Computed values

Task: estimate the HSE06 result for CoTiLiH₆ in F4̄3m, No. 216.
Answer: calculated Eg 0.17 eV

Task: estimate the r²SCAN+rVV10 result for ErHoTl₂Se₄ in P2/m, No. 10 (remark: 4f levels left out).
Answer: calculated Eg 1.39 eV